First-principles data

Crystal & Symmetry & System & Theory & Electron affinity [eV] & expt. \\
\hline
B-Ta2O5 & C2/c & (001) surface, 13.4 Å film & HSEsol & 5.37 & Ta2O5 (phase not stated): electron affinity 3.2 eV \\